Computed values

## free-standing (100) film of 4 cation layers cut from body-centred tetragonal (P42/mnm) ZnO, indexed on a 5.5 × 5.5 × 3.3 Å cell, bare
r²SCAN+rVV10 results
remark: not checked against measurements
tensile (+) or compressive (−) surface stress along the cell's 3.25 Å axis: -1.12 N/m
surface stress component perpendicular to the 3.25 Å axis (positive in tension): -1.33 N/m
magnitude of the shear component of the surface stress along the 3.25 Å axis: 0.00 N/m